Computed values

r2SCAN+rVV10 with HSE06 band edges predicts that a cubic VH₂ (111) contact to 6H SiC (10-10) (remark: this method failed a lab check: a barrier's change between two metals on one substrate) has a Schottky barrier height for electrons of 1.24 eV and a Schottky barrier height for holes of 1.68 eV.
r2SCAN+rVV10 with HSE06 band edges predicts that a trigonal Ta₂C (01-11) contact to skutterudite IrAs₃ (110) (remark: this method failed a lab check: a barrier's change between two metals on one substrate) has a Schottky barrier height for electrons of 1.13 eV and a Schottky barrier height for holes of -0.399 eV.
r2SCAN+rVV10 with HSE06 band edges gives a tetragonal BaNb₄O₆ (100) contact to cubic ZnS (110) (remark: this method failed a lab check: a barrier's change between two metals on one substrate) a Schottky barrier height for electrons of 0.998 eV and a Schottky barrier height for holes of 2.41 eV.
r2SCAN+rVV10 with HSE06 band edges predicts that a cubic RhSi (110) contact to hexagonal CdS (11-20) (remark: this method failed a lab check: a barrier's change between two metals on one substrate) has a Schottky barrier height for electrons of 0.224 eV and a Schottky barrier height for holes of 1.97 eV.
r2SCAN+rVV10 with HSE06 band edges gives a β-Ta₂N (10-10) contact to cubic BeS (110) (remark: this method failed a lab check: a barrier's change between two metals on one substrate) a Schottky barrier height for electrons of 1.49 eV and a Schottky barrier height for holes of 2.59 eV.
r2SCAN+rVV10 with HSE06 band edges predicts that P21/m Ta2Se3(10-1) on Cmcm InVO4(001) (remark: this method failed a lab check: a barrier's change between two metals on one substrate) has a Schottky barrier height for electrons of 1.94 eV and a Schottky barrier height for holes of 2.71 eV.
r2SCAN+rVV10 with HSE06 band edges gives P63/mmc AuSn(10-11) on P-3m1 Mg3Sb2(10-11) (remark: this method failed a lab check: a barrier's change between two metals on one substrate) a Schottky barrier height for electrons of 0.323 eV and a Schottky barrier height for holes of 0.195 eV.
r2SCAN+rVV10 with HSE06 band edges predicts that Fm-3m Pt(110) on I-42d AgAlS2(101) (remark: this method failed a lab check: a barrier's change between two metals on one substrate) has a Schottky barrier height for electrons of 1.87 eV and a Schottky barrier height for holes of 1.32 eV.
r2SCAN+rVV10 with HSE06 band edges gives Fm-3m Au(111) on Pnma LaInO3(110) (remark: this method failed a lab check: a barrier's change between two metals on one substrate) a Schottky barrier height for electrons of 2.20 eV and a Schottky barrier height for holes of 2.15 eV.
r2SCAN+rVV10 with HSE06 band edges predicts that a hexagonal Hf (10-11) contact to orthorhombic BiInO₃ (100), lattice match 2 (remark: this method failed a lab check: a barrier's change between two metals on one substrate) has a Schottky barrier height for electrons of 1.31 eV and a Schottky barrier height for holes of 2.53 eV.
r2SCAN with HSE06 band edges predicts that a film of GdSi on ZnSe (110) (remark: this method failed a lab check: a barrier's change between two contacts on one III–V crystal; this method failed a lab check: a barrier's change between two nitrides or other such compounds on Si or Ge; 4f levels left out) has a Schottky barrier height for electrons of 0.663 eV and a Schottky barrier height for holes of 1.63 eV.
r2SCAN+rVV10 with HSE06 band edges gives In(101) on AlF3(11−20) (rhombohedral trifluoride structure) a Schottky barrier height for electrons of 0.877 eV.
r2SCAN+rVV10 with HSE06 band edges predicts that a L12 VIr₃ (111) contact to orthorhombic Si₂N₂O (110) (remark: this method failed a lab check: a barrier's change between two metals on one substrate) has a Schottky barrier height for electrons of 4.01 eV and a Schottky barrier height for holes of 2.64 eV.
r2SCAN+rVV10 with HSE06 band edges predicts that a rock-salt GdSb (100) contact to trigonal HfS₂ (0001) (remark: this method failed a lab check: a barrier's change between two metals on one substrate; 4f levels left out) has a Schottky barrier height for electrons of 0.238 eV and a Schottky barrier height for holes of 1.61 eV.
r2SCAN+rVV10 with HSE06 band edges gives C2/m CoGe(110) on Fm-3m Na2Se(111) (remark: this method failed a lab check: a barrier's change between two metals on one substrate) a Schottky barrier height for electrons of 1.14 eV and a Schottky barrier height for holes of 1.80 eV.
r2SCAN+rVV10 with HSE06 band edges predicts that Fm-3m TaC(100) on P63/mmc MoTe2(0001) (remark: this method failed a lab check: a barrier's change between two metals on one substrate) has a Schottky barrier height for electrons of 0.235 eV and a Schottky barrier height for holes of 0.973 eV.
r2SCAN+rVV10 with HSE06 band edges predicts that a 1T'-MoTe₂ (001) contact to rhombohedral RbNdO₂ (0001) (remark: this method failed a lab check: a barrier's change between two metals on one substrate; 4f levels left out) has a Schottky barrier height for electrons of 4.07 eV and a Schottky barrier height for holes of 0.721 eV.
r2SCAN+rVV10 with HSE06 band edges gives an α-Ga (111) contact to phase III KNO₃ (11-20), lattice match 2 (remark: this method failed a lab check: a barrier's change between two metals on one substrate) a Schottky barrier height for electrons of 0.542 eV and a Schottky barrier height for holes of 4.51 eV.
r2SCAN with HSE06 band edges gives a film of Nb₃Ge on Si (110) a Schottky barrier height for electrons of 0.473 eV and a Schottky barrier height for holes of 0.646 eV.
r2SCAN+rVV10 with HSE06 band edges gives monolayer α-In₂Se₃ (tetrahedral In down) supported on Ti₂CCl₂ (remark: this method failed a lab check: a barrier's change between two contacts, against spectra) a Schottky barrier height for electrons of 0.730 eV and a Schottky barrier height for holes of 0.808 eV.
r2SCAN+rVV10 with HSE06 band edges gives a bcc Nb (111) contact to InSe (0001) (P-6m2) (remark: this method failed a lab check: a barrier's change between two metals on one substrate) a Schottky barrier height for electrons of 0.650 eV and a Schottky barrier height for holes of 0.451 eV.
r2SCAN+rVV10 with HSE06 band edges gives Pnma Ir2Si(010) on P-1 HfZrO4(001) [baddeleyite (001)] (remark: this method failed a lab check: a barrier's change between two metals on one substrate) a Schottky barrier height for electrons of 1.49 eV and a Schottky barrier height for holes of 3.88 eV.
r2SCAN+rVV10 with HSE06 band edges gives a hexagonal NbN (10-10) contact to orthorhombic Ca₂Si (100) (remark: this method failed a lab check: a barrier's change between two metals on one substrate) a Schottky barrier height for electrons of 0.805 eV and a Schottky barrier height for holes of -0.129 eV.
r2SCAN+rVV10 with HSE06 band edges gives Al₂O₃ (100) (β-gallia type) covered by Mo (110) a Schottky barrier height for electrons of 2.18 eV.